Calculated properties

Within harmonic transition-state theory on RPBE//rev-vdW-DF2, the dissociation of adsorbed Si3H8 into adsorbed SiH3SiHSiH3 and H on the Br-covered, Si-terminated Mo3Si(110) surface (7.4 Br nm⁻²) (1.35 nm² cell) (remark: it may split as it lands; the saddle has no imaginary mode on a rigid slab; the reactant is unbound in this method, so this means little) is found to have a log10 of the forward rate coefficient in s⁻¹ at 200 °C of -14.0, a log10 of the forward rate coefficient in s⁻¹ at 300 °C of -9.9 and a log10 of the forward rate coefficient in s⁻¹ at 400 °C of -7.0.